Computed values

| compound | symmetry | method | result |
|---|---|---|---|
| orthorhombic Au3PtSc4 | Pmmm | r2SCAN meta-GGA | unscreened plasma frequency 5.47 eV; root mean square (RMS) electron velocity on the Fermi surface 6.11 ×10⁵ m/s; ρ0 × λ 10.6 ×10⁻¹⁶ Ω m²; ħω_p,min 5.32 eV; maximum Drude plasma frequency 5.74 eV; electrical resistivity times electron mean free path (ρ·λ) for transport along the best axis 9.31 ×10⁻¹⁶ Ω m² |
| tetragonal CmOBr | P4/nmm | r2SCAN+rVV10 | Br 4p electron count per atom (filled states) 5.4; mean energy of the filled bromine 4p states measured from the valence band edge -2.17 eV |